Simulation summary

We ran r2SCAN+rVV10 on tricarbonyl(1,3-cyclohexadiene)ruthenium adsorbed on amorphous SiO2 with 4.1 OH per nm² (1.45 nm² cell) (remark: one patch of a glass that a learned potential made; the slab has a lower form) and found that its shortest distance from the molecule's O to the surface's H is 1.79 Å and its net Bader charge of the adsorbed molecule is 0.03 e.
When Mo(CO)6 adsorbed on Si-H/NH-terminated β-Si₃N₄(0001) (6.0 and 6.0 nm⁻², respectively) (1.50 nm² cell) is calculated with r2SCAN+rVV10, the shortest distance from the molecule's O to the surface's H is 2.40 Å and the net Bader charge of the adsorbed molecule is -0.03 e.